Computed values

Crystal & Symmetry & Case & Theory & Remark & E_form [eV/atom] \\
\hline
tetragonal Nb4 Ni5 Ru1 Ti2 & I4mm, #107 & - & BEEF-vdW & - & -0.24 \\
LaZnSbN & R3m & - & r2SCAN+D3(BJ)-ATM+SOC & - & -0.86 \\
tetragonal Au2 V1 & I4/mmm, #139 & - & SCAN+rVV10 & not the ground state & -0.26 \\
triclinic Al1 Cu1 In1 Li1 S2 Te2 & P1, #1 & - & HSE06 & - & -0.80 \\
trigonal Al2 Ba1 Mg1 Zn2 & P-3m1, #164 & - & MS2 & doubtful: it includes the strain energy of another functional's geometry & -0.17 \\
TaPtSe3Te & Cm & - & rVV10 & - & -0.41 \\
Zr2RuVN4 & P3m1 & - & MACE-MPA-0 (machine-learned potential) & - & -0.86 \\
trigonal Hf1 Se2 Te2 Ti1 & P3m1, #156 & - & rVV10 & - & -0.93 \\
orthorhombic Ag1 Ni1 Y2 & Amm2, #38 & - & LDA & doubtful: it includes the strain energy of another functional's geometry & -0.30 \\
rhombohedral Al1 In2 N5 Sc2 & R-3m, #166 & - & PET-OMat-S+D3(BJ) (machine-learned potential) & - & -1.01 \\
orthorhombic Ge1 Nb1 Pd1 Si1 & Pmn2_1, #31 & - & r2SCAN & - & -0.26 \\
monoclinic Bi1 Ga1 Ge2 Te5 & Cm, #8 & - & LDA & doubtful: it includes the strain energy of another functional's geometry & -0.05 \\
TaNb2N5 & Cmc21 & - & HSE06 & - & -1.01 \\
monoclinic Br2 Cs2 Hf1 I4 & C2/m, #12 & - & PET-OMat-S (machine-learned potential) & - & -1.55 \\
Ca2RhNiGe2 & P-4m2 & - & MS-B86bl & doubtful: it relaxed to a cell whose proportions differ from the given one's by over 8% & -0.60 \\
YTiB4 & Pmma & 2 + 2 superlattice & r2SCAN & - & -0.76 \\
hexagonal C2 P1 Sb1 Zr4 & P-6m2, #187 & - & PBEsol & - & -1.04 \\
LaRh2PtB & P4/mmm & - & r2SCAN & - & -0.80 \\
HfZrPdZn & P4mm & - & HSE06 & doubtful: it includes the strain energy of another functional's geometry & -0.45 \\
rhombohedral C1 Ga1 Ta2 & R3m, #160 & - & HSE06 & - & -0.65 \\
orthorhombic Al1 Mg1 Y1 & Imma, #74 & - & OFR2 & - & -0.32 \\
SrCaZn & P4/nmm & - & mBEEF & - & -0.09 \\
Ca2ZnIn3 & Cm & - & SevenNet-0 (machine-learned potential) & - & -0.42 \\
cubic Hf1 Li1 Rh1 Si1 & F-43m, #216 & - & RPA@r2SCAN & - & -0.75 \\